First-principles data

HfSnS4 (space group P-3m1, #164), biaxial ε∥ = +0.5%, (0001) plane
functional: LDA (VWN)
calculated lowest direct bandgap: 1.555 eV

ScAsO4 (space group P21/c)
functional: GGA-PBEsol
calculated lowest direct bandgap: 1.918 eV

Pt2Ge2TeS (space group P2_1, #4)
functional: PBE0-1/3+SOC
calculated lowest direct bandgap: 2.101 eV

Ge2Si (space group P3m1, #156), biaxial ε∥ = -1.5%, (0001) plane
functional: r²SCAN
calculated lowest direct bandgap: 1.220 eV

Ga4P3As (space group P3m1), -1% biaxial strain in the (11-20) plane
functional: r²SCAN+D4
calculated lowest direct bandgap: 1.299 eV

MgCdZn3Te5 (space group Imm2)
functional: PBEsol0
calculated lowest direct bandgap: 2.701 eV

NaGeSb (space group R3m, #160)
functional: MS1
calculated lowest direct bandgap: 0.577 eV

Ca6SnO8 (space group Fm-3m)
functional: HSE06
calculated lowest direct bandgap: 4.907 eV

YLuPSbO8 (space group I-4m2, #119)
functional: r²SCAN
calculated lowest direct bandgap: 3.570 eV

As4Te4SeS (space group P2/m)
functional: HSE06+D3(BJ)
calculated lowest direct bandgap: 0.738 eV
hole effective mass (harmonic mean over directions): 0.172 m₀

Cu2ZnSnS4 (space group I-4, #82), biaxial ε∥ = -1.2%, (001) plane
functional: revPBE0
calculated lowest direct bandgap: 2.055 eV

KBaLaWO6 (space group F-43m, #216)
functional: r²SCAN
calculated lowest direct bandgap: 3.012 eV

SrPb2SnTe4 (space group P4/mmm)
functional: HSE06
calculated lowest direct bandgap: 1.213 eV
hole effective mass (harmonic mean over directions): 0.171 m₀
shear modulus (VRH average): 23.75 GPa
VRH Young's modulus: 59.49 GPa
stiffness matrix element C11: 73.41 GPa
stiffness matrix element C12: 40.61 GPa

BaSr3O4 (space group Pm-3m, #221), external pressure of 6 GPa
functional: N12-SX
calculated lowest direct bandgap: 3.834 eV

BaTa2S6 (space group P-31m, #162)
functional: v2-sregTM
calculated lowest direct bandgap: 1.662 eV

NaAgS (space group P4/nmm, #129)
functional: HSE06
calculated lowest direct bandgap: 1.271 eV